Calculated properties

1. Hf3Ti2Ga3 [P63/mcm]: r2SCAN V/N 18.1 Å^3/atom
2. BaY2ZnO5 [Pnma]: HSE06 computed band gap E<sub>g</sub> 4.71 eV
3. MnFe<sub>6</sub>Al<sub>3</sub> [P2<sub>1</sub>/m]: r2SCAN G 67 GPa, Young's modulus (Y) 171 GPa
4. Ru2FeSi [R-3m]: r2SCAN heat of formation -0.41 eV atom⁻¹